ordered inverse spinel dizinc titanate, point defect Al_Zn (4-fold site), 1 in 8 by PBE (remark: doubtful) -> calculated largest gap near EF 2.190 eV [measured: undoped Zn2TiO4 (cubic inverse spinel, Fd-3m): optical gap = 3.56 eV (direct Tauc plot, phase assigned within multiphase powder, diffuse reflectance Tauc plot)]
Hf4NbC5 (space group I4/mmm), (110) surface, 4.6 Å film by rev-vdW-DF2 -> work function 3.5 eV